DFT results

Q: What does PBE+D3(BJ) give for a sheet of As2Sb2Se3Te3 in Cm (2 layers) (remark: doubtful)?
A: The EA is 4.2 eV.

Q: What does PBE+D3(BJ) give for a sheet of InS in P63/mmc (3 monolayers)?
A: The EA is 4.8 eV.